Compound	Space group	Case	Theory	Remark	Result
α-Al2O3	R-3c	C on Al's site next to a vacancy of Al, charge +3, spin 5/2, about C1 symmetry, nucleus: Al with 6 O at 1.91 to 1.93 Å, part of the defect, 3.69 Å from the atom with the most spin	HSE06	-	²⁷Al CQ 3.19 MHz; asymmetry parameter η 0.01; net spin within the atom's Voronoi cell -0.001 electrons
aluminium nitride	-	P incorporated on the N sublattice, charge +3, spin 1/2, about C1 symmetry, nucleus: Al with 3 N at 1.82 to 1.87 Å and 1 P at 2.22 Å, 2.22 Å from the atom with the most spin	PBEsol on HSE06 geometries	a lower, rearranged state exists	²⁷Al CQ 10.2 MHz; net spin within the atom's Voronoi cell 0.003 electrons